First-principles data

formula & space group & system & method & DOS within ~0.2 eV of E$_F$ [states/eV per atom] \\
\hline
GeSb$_2$Te$_4$(10-11) slab & R-3m & thickness t = 7.3 Å & PBEsol & 0.667 \\
TiNbSiGe(010) slab & Cm & thickness t = 5.4 Å & WC & 0.577 \\